| Compound | Space group | Case | experiment | Method | Remark | Result |
|---|---|---|---|---|---|---|
| GaIn2P3 | P3m1, #156 | - | - | QSGW | - | theoretical Eg^dir 1.712 eV |
| SnSi3 | R-3m | on the lattice of GeSi3 | - | HSE | doubtful | theoretical Eg^dir 1.117 eV |
| GeO6SnTi | P312, #149 | using the SnGeSiO6 cell parameters | - | GW (G₀W₀@PBEsol) | - | theoretical Eg^dir 5.270 eV |
| ordered BaZr0.5Ti0.5N2 | P4mm, #99 | (001)-plane biaxial strain: +1.2% | - | DD-RSH-CAM | - | theoretical Eg^dir 2.378 eV |
| C6N6O3 | P63/m, #176 | 1 GPa | - | HSE06+D3(BJ) | - | theoretical Eg^dir 3.623 eV |
| S8Sc3Y | P1, #1 | - | - | optPBE-vdW | - | theoretical Eg^dir 1.724 eV |
| Hf3O8Sn | I-42m, #121 | - | - | rVV10 | - | theoretical Eg^dir 3.943 eV |
| AgCuGeS4Zn | I-4, #82 | +2.25% [110]/[001] shear strain | - | r²SCAN | - | theoretical Eg^dir 0.727 eV |
| Cs2Se4TlV | I-42m, #121 | 2 GPa | - | HSE | - | theoretical Eg^dir 2.308 eV |
| ordered Mg0.5Cd0.5S0.5Se0.5 | Pmm2, #25 | 1.5 GPa | - | HSE | - | theoretical Eg^dir 2.721 eV |
| CuAuCdGeS3Te | P1 | at 4 GPa | - | optPBE-vdW | - | theoretical Eg^dir 0.379 eV |
| ordered Hg0.2Zn0.8Se0.8Te0.2 | Imm2, #44 | - | - | LAK | - | theoretical Eg^dir 1.176 eV |
| Mg4SSeTe2 | P3m1 | - | - | HSE | - | theoretical Eg^dir 2.606 eV; hole effective mass mh* harmonically averaged over directions 0.529 m₀ |
| CoBiS | Pmn21 | +0.75% biaxial strain in the (010) plane | - | HSE | doubtful | theoretical Eg^dir 0.588 eV |
| ordered Sc0.75Al0.25N | Cmmm, #65 | (001)-plane biaxial strain: -1.5% | - | HSE | - | theoretical Eg^dir 1.190 eV |
| stannite copper cadmium tin selenide | I-42m, #121 | +1.5% uniaxial deformation along [001] | unstrained Cu2CdSnSe4 (tetragonal, I-42m): band gap 0.96 eV | HSE | - | theoretical Eg^dir 0.725 eV; strain energy Es 0.743 meV per atom; σ (uniaxial, tension positive) 0.520 GPa |